Simulation summary

γ-Mg$_{2}$GeO$_{4}$ by r2SCAN, averaged at 300 K => mean hole mass 2.53 mₑ
sodium copper zirconium sulfide NaCuZrS$_{3}$ (Cmcm) by r2SCAN, averaged at 300 K => mean hole mass 0.68 mₑ
Mg2SiO4 (Fd-3m) by a calculation of effective masses (r2SCAN on HSE06's structure, without spin-orbit coupling) => mean hole mass 4.26 mₑ, density-of-states mass of the electrons 0.41 mₑ, electron mass in the lightest direction 0.41 mₑ, electron mass in the heaviest direction 0.41 mₑ, electrons' distance to the next band at their edge 1.93 eV, density-of-states mass of the holes 23.09 mₑ
LaAsO$_{4}$ (I4$_{1}$/a) by a calculation of effective masses (r2SCAN on HSE06's structure, without spin-orbit coupling) => mean hole mass 6.39 mₑ, density-of-states mass of the electrons 1.42 mₑ, electron mass in the lightest direction 1.24 mₑ, electron mass in the heaviest direction 1.61 mₑ, electrons' distance to the next band at their edge 0.63 eV, density-of-states mass of the holes 11.87 mₑ
thallium chromium oxide TlCrO$_{3}$ (R3c) by r2SCAN+U+rVV10, averaged at 300 K => mean hole mass 3.29 mₑ
Ba$_{2}$InSbO$_{6}$ (Fm$\bar{3}$m) by r2SCAN, averaged at 300 K => mean hole mass 2.07 mₑ
lead oxide Pb$_{3}$O$_{4}$ (Pbam) by r2SCAN, averaged at 300 K => mean hole mass 0.578 mₑ
Li$_{2}$Ge$_{4}$O$_{9}$ (Pca2$_{1}$) by r2SCAN, averaged at 300 K => mean hole mass 3.35 mₑ
chromium selenide CrSe (Cccm) by r2SCAN+rVV10, averaged at 300 K => mean hole mass 1.26 mₑ
ilmenite-type MgSiO$_{3}$ by a calculation of effective masses (r2SCAN on HSE06's structure, without spin-orbit coupling) => mean hole mass 4.12 mₑ, density-of-states mass of the electrons 0.41 mₑ, electron mass in the lightest direction 0.40 mₑ, electron mass in the heaviest direction 0.43 mₑ, electrons' distance to the next band at their edge 3.51 eV, density-of-states mass of the holes 12.31 mₑ
YSeI (Pmmn) by a calculation of effective masses (r2SCAN on HSE06+D3's structure, without spin-orbit coupling) => mean hole mass 0.87 mₑ, density-of-states mass of the electrons 1.96 mₑ, electron mass in the lightest direction 0.72 mₑ, electron mass in the heaviest direction 1.39 mₑ, electrons' distance to the next band at their edge 0.08 eV, density-of-states mass of the holes 1.38 mₑ
beta-Mg3As2 (P-3m1) by r2SCAN+rVV10, averaged at 300 K => mean hole mass 0.33 mₑ
Zn$_{2}$SeCl$_{2}$ (P$\bar{4}$m2) by r2SCAN+rVV10, averaged at 300 K => mean hole mass 0.71 mₑ
BiSbIBr (C2/m) by r2SCAN+rVV10, averaged at 300 K => mean hole mass 0.69 mₑ
KLuCdPo3 (Cmcm) by r2SCAN+rVV10, averaged at 300 K => mean hole mass 0.33 mₑ
PtGeSe (Pca2$_{1}$) by r2SCAN, averaged at 300 K => mean hole mass 0.34 mₑ